[r2SCAN] MoNi (P21/m): ħω_p (intraband, unscreened) = 5.59 eV, lowest unscreened intraband plasma energy over electric-field directions = 4.07 eV, lowest plasmon frequency = 15.49 eV, solar absorptance αs (opaque) = 35 %, luminous transmittance of a 10 nm thick film = 12 %, energy width ΔE of the hyperbolic window = 0.00 eV
[r2SCAN] MgHf4Rh5 (P4/mmm): ħω_p (intraband, unscreened) = 4.82 eV, lowest unscreened intraband plasma energy over electric-field directions = 2.24 eV, lowest plasmon frequency = 12.48 eV, localised surface plasmon Q factor (−ε1/ε2) for 633 nm light = 0.27, solar absorptance αs (opaque) = 42 %, luminous transmittance of a 10 nm thick film = 41 %
[r2SCAN] Ti5Fe3 (P4/mmm): ħω_p (intraband, unscreened) = 3.41 eV, lowest unscreened intraband plasma energy over electric-field directions = 2.35 eV, lowest plasmon frequency = 10.06 eV, solar absorptance αs (opaque) = 42 %, luminous transmittance of a 10 nm thick film = 13 %, energy width ΔE of the hyperbolic window = 0.00 eV
[r2SCAN] PrAu2Si2 (I4/mmm): ħω_p (intraband, unscreened) = 5.19 eV, lowest plasmon frequency = 14.75 eV, solar absorptance αs (opaque) = 45 %, luminous transmittance of a 10 nm thick film = 25 %, energy width ΔE of the hyperbolic window = 0.00 eV, mean ε2 over 800–2500 nm (interband only, no Drude term) = 21
[r2SCAN] Au7Zn2Ga2 (C2/m): ħω_p (intraband, unscreened) = 4.88 eV, lowest unscreened intraband plasma energy over electric-field directions = 4.46 eV, localised surface plasmon Q factor (−ε1/ε2) for 633 nm light = 0.67, solar absorptance αs (opaque) = 30 %, luminous transmittance of a 10 nm thick film = 22 %, energy width ΔE of the hyperbolic window = 0.00 eV
[r2SCAN] MgZrCo2 (P4/mmm): ħω_p (intraband, unscreened) = 3.69 eV, lowest unscreened intraband plasma energy over electric-field directions = 2.69 eV, lowest plasmon frequency = 13.91 eV, solar absorptance αs (opaque) = 46 %, luminous transmittance of a 10 nm thick film = 19 %, energy width ΔE of the hyperbolic window = 0.16 eV
[r2SCAN] Cu2ZnAl (P4/mmm): ħω_p (intraband, unscreened) = 8.04 eV, lowest plasmon frequency = 15.45 eV, solar absorptance αs (opaque) = 30 %, luminous transmittance of a 10 nm thick film = 16 %, energy width ΔE of the hyperbolic window = 0.00 eV, mean ε2 over 800–2500 nm (interband only, no Drude term) = 17
[r2SCAN] Hf2MoZn2 (Cmmm): ħω_p (intraband, unscreened) = 4.52 eV, lowest unscreened intraband plasma energy over electric-field directions = 2.60 eV, lowest plasmon frequency = 16.15 eV, solar absorptance αs (opaque) = 46 %, luminous transmittance of a 10 nm thick film = 31 %, energy width ΔE of the hyperbolic window = 0.00 eV
[r2SCAN] YZrCu (Cmcm): ħω_p (intraband, unscreened) = 3.12 eV, lowest unscreened intraband plasma energy over electric-field directions = 2.84 eV, lowest plasmon frequency = 13.66 eV, localised surface plasmon Q factor (−ε1/ε2) for 633 nm light = 0.31, solar absorptance αs (opaque) = 38 %, luminous transmittance of a 10 nm thick film = 25 %
[r2SCAN] ScCoPt2 (P4/mmm): ħω_p (intraband, unscreened) = 4.38 eV, lowest plasmon frequency = 12.41 eV, solar absorptance αs (opaque) = 44 %, luminous transmittance of a 10 nm thick film = 14 %, mean ε2 over 800–2500 nm (interband only, no Drude term) = 23
[r2SCAN] TiNbMnRh (P4mm): ħω_p (intraband, unscreened) = 3.26 eV, lowest unscreened intraband plasma energy over electric-field directions = 1.13 eV, lowest plasmon frequency = 11.83 eV, localised surface plasmon Q factor (−ε1/ε2) for 633 nm light = 0.07, solar absorptance αs (opaque) = 38 %, luminous transmittance of a 10 nm thick film = 18 %
[r2SCAN] Mg8Ga3Sn2 (Cmmm): ħω_p (intraband, unscreened) = 3.08 eV, lowest unscreened intraband plasma energy over electric-field directions = 2.52 eV, lowest plasmon frequency = 12.36 eV, solar absorptance αs (opaque) = 39 %, luminous transmittance of a 10 nm thick film = 13 %, energy width ΔE of the hyperbolic window = 0.00 eV
[r2SCAN] La2RhZn16 (R3m): ħω_p (intraband, unscreened) = 3.09 eV, lowest unscreened intraband plasma energy over electric-field directions = 3.00 eV, lowest plasmon frequency = 12.65 eV, localised surface plasmon Q factor (−ε1/ε2) for 633 nm light = 0.27, solar absorptance αs (opaque) = 33 %, luminous transmittance of a 10 nm thick film = 18 %
[r2SCAN] CaFe2Si2B (P4/mmm): ħω_p (intraband, unscreened) = 2.90 eV, lowest unscreened intraband plasma energy over electric-field directions = 1.52 eV, lowest plasmon frequency = 17.49 eV, solar absorptance αs (opaque) = 52 %, luminous transmittance of a 10 nm thick film = 34 %, energy width ΔE of the hyperbolic window = 0.00 eV
[r2SCAN] Pd2CuAg (R-3m): ħω_p (intraband, unscreened) = 6.38 eV, lowest unscreened intraband plasma energy over electric-field directions = 5.78 eV, localised surface plasmon Q factor (−ε1/ε2) for 633 nm light = 0.49, solar absorptance αs (opaque) = 33 %, luminous transmittance of a 10 nm thick film = 27 %, energy width ΔE of the hyperbolic window = 0.00 eV
[r2SCAN] Sc8Ge3PSe4 (R-3m): ħω_p (intraband, unscreened) = 2.93 eV, lowest unscreened intraband plasma energy over electric-field directions = 2.82 eV, lowest plasmon frequency = 17.60 eV, solar absorptance αs (opaque) = 59 %, luminous transmittance of a 10 nm thick film = 36 %, energy width ΔE of the hyperbolic window = 0.00 eV